Formula	System	Method	Remark	Vertical emission energy if radiative (electron capture at charge +1) [eV]
anatase (TiO2)	Zn dopant on a Ti site (ZnTi), N↑ − N↓ equivalent to 1 μB at q = +1 and 0 μB at q = 0	HISS	the same atoms are lower as another defect; such values missed their lab check	1.26